Simulation summary

At the DFT-LDA level, triclinic C$_{16}$H$_{22}$Br$_{6}$F$_{2}$N$_{2}$Pb [P$\bar{1}$, no. 2] shows a compression modulus of 14 GPa. According to Stillinger-Weber (force field), rhombohedral Hg$_{7}$S$_{2}$Te$_{5}$ [R3m, no. 160] has a compression modulus of 48 GPa. At the PET-OMat-S (machine-learned potential) level, Co2PtMn [Pmmm] (remark: not the ground state) shows a compression modulus of 134 GPa. At the r2SCAN meta-GGA level, tetragonal V$_{2}$MnPd$_{9}$ [P4/mmm, no. 123] (in the Nb$_{2}$MnPd$_{9}$ lattice) shows a compression modulus of 140 GPa. According to DFT (PBEsol), cubic Y$_{4}$P$_{3}$Bi [Pm$\bar{3}$m, no. 221] has a compression modulus of 82 GPa. According to MACE-MPA-0 (machine-learned potential), tetragonal SrCo$_{2}$SiGe [I4mm, no. 107] has a compression modulus of 60 GPa. According to HSE06 hybrid DFT, rhombohedral KUF$_{6}$ [R$\bar{3}$, no. 148] (remark: doubtful) has a compression modulus of 10 GPa. According to MACE-MPA-0 (machine-learned potential), tetragonal CrNi$_{6}$As [P4/mmm, no. 123] has a compression modulus of 188 GPa. According to MACE-MPA-0 (machine-learned potential), hexagonal SrLi$_{6}$Zn$_{4}$ [P$\bar{6}$m2, no. 187] has a compression modulus of 23 GPa. At the MACE-MPA-0 (machine-learned potential) level, cubic lead nickelate [Pm$\bar{3}$m, no. 221] shows a compression modulus of 131 GPa. According to PET-OMat-S (machine-learned potential), Ba2SrRuO6 [Fm-3m] has a compression modulus of 102 GPa. According to HSE06 hybrid DFT, trigonal ordered Mg$_{0.5}$Cd$_{0.5}$BeTe$_{2}$ [P3m1, no. 156] has a compression modulus of 46 GPa. At the MACE-MPA-0 (machine-learned potential) level, monoclinic Sn$_{2}$Cr$_{3}$Te$_{8}$ [C2/m, no. 12] shows a compression modulus of 25 GPa. According to r2SCAN meta-GGA, hexagonal LiAl$_{2}$B$_{6}$ [P6/mmm, no. 191] has a compression modulus of 181 GPa. According to DFT (PBEsol), Nb2Mn3Mo [R-3m] has a compression modulus of 222 GPa. At the DFT-LDA level, trigonal CsTlZn$_{2}$P$_{2}$ [P$\bar{3}$m1, no. 164] shows a compression modulus of 49 GPa. According to DFT (PBEsol), tetragonal Mg$_{4}$MnSe$_{4}$Te [I$\bar{4}$, no. 82] has a compression modulus of 46 GPa. According to PET-OMat-S (machine-learned potential), rhombohedral InAuS [R$\bar{3}$m, no. 166] has a compression modulus of 28 GPa. At the PET-OMAD-S (machine-learned potential) level, tetragonal ordered Mg$_{0.5}$Zn$_{1.5}$LaAl$_{2}$ [P$\bar{4}$m2, no. 115] shows a compression modulus of 65 GPa. According to vdW-DF2, rhombohedral SrPdBi$_{2}$O$_{6}$ [R3, no. 146] (remark: doubtful: the cell is unstable against strain in DFT) has a compression modulus of 90 GPa. At the r2SCAN+rVV10 level, Sc2CF2 [P-3m1] (remark: doubtful) shows a compression modulus of 89 GPa. According to SevenNet-0 (machine-learned potential), RbNa2Au3BiAs [R3m] (remark: doubtful: it relaxed to a cell whose proportions differ from the given one's by over 8%) has a compression modulus of 17 GPa. At the DFT (PBEsol) level, tetragonal CoNi$_{2}$Cd [P4/mmm, no. 123] shows a compression modulus of 169 GPa. At the DFT (PBEsol) level, monoclinic dicesium zinc tetraiodide [P2$_{1}$/m, no. 11] (in the Cs$_{2}$CdI$_{4}$ lattice) shows a compression modulus of 5 GPa. At the MACE-MPA-0 (machine-learned potential) level, tetragonal W$_{2}$Co$_{4}$CuNi [P4/nmm, no. 129] shows a compression modulus of 256 GPa. At the DFT (PBEsol) level, hexagonal HfCuSi [P6$_{3}$/mmc, no. 194] shows a compression modulus of 159 GPa. At the r2SCAN+D3(BJ) level, triclinic C$_{23}$H$_{11}$F$_{5}$Te$_{2}$S$_{2}$ [P$\bar{1}$, no. 2] shows a compression modulus of 10 GPa. According to PET-OMat-S (machine-learned potential), cubic TaCo$_{4}$Cu [F$\bar{4}$3m, no. 216] has a compression modulus of 191 GPa. At the DFT (PBEsol) level, cubic SrMg$_{2}$La [Fm$\bar{3}$m, no. 225] shows a compression modulus of 29 GPa. According to MACE-MPA-0 (machine-learned potential), monoclinic NbRu$_{4}$Mo [C2/m, no. 12] has a compression modulus of 310 GPa. At the HSE06 hybrid DFT level, hexagonal RbLiWO$_{4}$ [P6$_{3}$, no. 173] (in the RbLiCrO$_{4}$ lattice) shows a compression modulus of 44 GPa. According to PET-MAD-S 1.6 (machine-learned potential), tetragonal RbMgCuTe$_{2}$ [I$\bar{4}$m2, no. 119] has a compression modulus of 25 GPa.